Formula  Case  Theory  Remark  Vertical IE [eV]  Vertical first electron affinity [eV]  First VDE of the corresponding monoanion [eV]
gaseous Rh(CO)(NO)  name: carbonyl(nitrosyl)rhodium  PBE0-D3(BJ)//ωB97X-D3(BJ)  not checked against measurements  8.59  0.82  1.68